* ordered In₂BiSe₀.₅S₀.₅ (F222): PET-OMat-S (machine-learned potential) In₂BiSe–In₂BiS mixing energy (I41/amd endmembers as reference) 2.228 meV per atom